Simulation summary

CdCuO2 [R3m], +1% uniaxial strain along [0001], other dimensions held by PBE (remark: doubtful) => tension-positive uniaxial stress 1.604 GPa
ordered PbHf0.5Ti0.5O3 [Fm-3m, #225], +2.4% [110] uniaxial strain, lateral dimensions fixed by r2SCAN => tension-positive uniaxial stress 5.836 GPa
Sr2CuO2Br2 [I4/mmm, #139], +2.25% [001] uniaxial strain, lateral dimensions fixed by PBE+D3(BJ) (remark: doubtful) => tension-positive uniaxial stress 0.555 GPa
aluminum oxide (Al2O3) [R3m, #160], +1.5% [11-20] uniaxial strain, lateral dimensions fixed by PBE => tension-positive uniaxial stress 5.303 GPa
ordered Sn0.25Ge0.25Si0.5O2 [Cmm2, #35], -3% [100] uniaxial strain, lateral dimensions fixed by PBE => tension-positive uniaxial stress -15.80 GPa
Nd2Li3Ag [R-3m, #166], uniaxial strain ε = +2% along [0001] by PBEsol => tension-positive uniaxial stress 0.971 GPa
marcasite-type ruthenium ditelluride, +3.6% [100] uniaxial strain, lateral dimensions fixed by PBE => tension-positive uniaxial stress 5.481 GPa
19H-silicon carbide, +4.5% [0001] uniaxial strain, lateral dimensions fixed by PBEsol => tension-positive uniaxial stress 22.02 GPa